Compound, Space group, Case, Method, Remark, Result
Mo1 Nb1 S4, -, free-standing 2D crystal, LDA, -, density of states within about 0.2 eV of the Fermi level 0.508 states/eV per atom
Pb1 Si1 Y2, Amm2, -, MS1, -, density of states within about 0.2 eV of the Fermi level 0.502 states/eV per atom; mean Fermi velocity 4.745 10⁵ m/s
In1 Y2 Zn2, P4/mbm, -, LDA, doubtful, density of states within about 0.2 eV of the Fermi level 0.788 states/eV per atom
Ag1 Cu2 I4, P-42m, -, GFN1-xTB (tight binding), -, density of states within about 0.2 eV of the Fermi level 1.190 states/eV per atom; shear modulus (Hill average) 8.68 GPa; Young's modulus (Hill average) 22.90 GPa; elastic constant C11 30.99 GPa; elastic constant C12 18.97 GPa; elastic constant C13 16.49 GPa
Fe6 Ge1 Sn1, P4/mmm, in the Fe6GaGe lattice, GAM, -, density of states within about 0.2 eV of the Fermi level 0.476 states/eV per atom; spin polarisation near the Fermi level -20.74 %; largest spin moment on one atom 2.653 μB
As2 Au1 In1, C2/m, (001) in-plane biaxial strain of -0.8%, r2SCAN, -, "density of states within about 0.2 eV of the Fermi level 0.229 states/eV per atom; mean Fermi velocity 9.104 10⁵ m/s; energy relative to the unstrained cell 1.155 meV/atom; mean in-plane stress, positive in tension -0.949 GPa"
LaCoSb, I41md, -, HSE06, doubtful: it relaxed to a cell whose proportions differ from the given one's by over 8%, density of states within about 0.2 eV of the Fermi level 0.420 states/eV per atom; shear modulus (Hill average) 37.07 GPa; Young's modulus (Hill average) 97.80 GPa; elastic constant C11 132.5 GPa; elastic constant C12 58.08 GPa; elastic constant C13 68.14 GPa
Co4 Ni3 Pd1, P2/m, -, OFR2, -, density of states within about 0.2 eV of the Fermi level 0.970 states/eV per atom; spin polarisation near the Fermi level -70.74 %; largest spin moment on one atom 1.793 μB